We ran DFT-r2SCAN on sulfur incorporated on the oxygen sublattice (SO) in Ba1 La1 O1 [P4/nmm] (substitution level 1/8) and found that its substitution energy E_sub is 3.67 eV.
We ran PET-OMat-S (machine-learned potential) on zirconium incorporated on the titanium sublattice (ZrTi) in B4 Hf1 Ti2 [Immm] (substitution level 1/10) and found that its substitution energy E_sub is 0.58 eV.
When Ge substituting for O (site 2 of 2) in ramsdellite TiO2 [Pnma] (1 in 16) is calculated with DFT-HSE06 (remark: doubtful: it includes the strain energy of another functional's geometry), the substitution energy E_sub is 7.32 eV.
When tungsten incorporated on the niobium sublattice (WNb) (14-fold site) in Mo1 Nb5 Ti2 [I4/mmm] (substitution level 1/20) is calculated with DFT-r2SCAN, the substitution energy E_sub is 0.02 eV.
We ran rVV10 on Ga substituting for Pt (next to 3 Se and 3 Te) in Pt5Se6Te4 [P-3m1] (1 in 20) and found that its substitution energy E_sub is 0.04 eV.
When lithium incorporated on the gallium sublattice (LiGa) (site 2 of 3) in Ba2 Ga4 In3 Sn1 [C222] (substitution level 1/12) is calculated with MACE-MPA-0 (machine-learned potential), the substitution energy E_sub is 0.03 eV.
When hafnium incorporated on the lanthanum sublattice (HfLa) in double perovskite La2ZnTiO6 (substitution level 1/8) is calculated with r2SCAN+D3(BJ), the substitution energy E_sub is 2.31 eV.
When B substituting for C (next to 3 Nb and 3 Ta) in VNb2TaC4 [R-3m] (1 in 16) is calculated with DFT-r2SCAN, the substitution energy E_sub is 0.12 eV.
When gold incorporated on the platinum sublattice (AuPt) in Ca3 Ga4 Pt2 [C2/m] (substitution level 1/6) is calculated with MACE-MPA-0 (machine-learned potential), the substitution energy E_sub is 0.64 eV.
When copper incorporated on the platinum sublattice (CuPt) (site 2 of 3) in Al1 Pt3 [P4/mbm] (substitution level 1/24) is calculated with DFT-r2SCAN, the substitution energy E_sub is 0.19 eV.
When Sn substituting for As (site 1 of 6) in In5Ga3As8 [Pmm2] (1 in 16) is calculated with DFT-HSE06 (remark: doubtful: it includes the strain energy of another functional's geometry), the substitution energy E_sub is 1.81 eV.
When barium incorporated on the strontium sublattice (BaSr) in Cu1 Sr1 Zn3 [C2/c] (substitution level 1/6) is calculated with BEEF-vdW (remark: doubtful: it includes the strain energy of another functional's geometry), the substitution energy E_sub is 0.12 eV.